Computed values

DFT (PBEsol) gives neutral W on the Ir site (site 3 of 3) in WIr2Co (space group Amm2, orthorhombic) (periodic cell with 32 atoms) (remark: doubtful) a total spin moment ms of the cell of 2.634 Bohr magnetons.
MS-B86bl gives the (1 0 0) surface of SrCuGa2Al (space group I-4m2, tetragonal) (film thickness 4.2 Å) a DOS within ~0.2 eV of EF of 0.574 states/eV per atom.
r2SCAN meta-GGA gives Sc3TiIr4 (space group P4/mmm, tetragonal) a length of lattice vector a of 3.109 Å, a c of 13.42 Å, a theoretical density of 12.18 g/cm³, an average nearest-neighbor distance ⟨dNN⟩ of 2.724 Å and a shortest interatomic contact of 2.668 Å.
SevenNet-0 (machine-learned potential) predicts that the (100) surface of Sr2HfSnO6 (space group I4/m) (8.5 Å film) has a specific surface energy of 1.10 J/m².
SevenNet-l3i5 (machine-learned potential) predicts that the (1 1 0) surface of NbIr4Al5 (space group P4/mmm, tetragonal) (film thickness 8.4 Å) has a specific surface energy of 1.63 J/m².
WC gives the (0 0 1) surface of AuSn4Sb (space group C2/c, monoclinic) (film thickness 8.8 Å) an electron work function of 4.09 eV.
rVV10 predicts that FeNb2Te5S (space group Cm, monoclinic) has a DOS within ~0.4 eV of EF of 0.529 states/eV per atom, a spin polarisation near the Fermi level of -29.54 % and a largest on-site spin moment of 2.365 Bohr magnetons.
r2SCAN meta-GGA gives Sc substituting for W in WAlO4 (space group Cmmm) (1 in 4) (remark: doubtful: the average over energy may be far from the value at the Fermi level itself, and can even change the other way) a DOS within ~0.4 eV of EF of 0.120 states/eV per atom.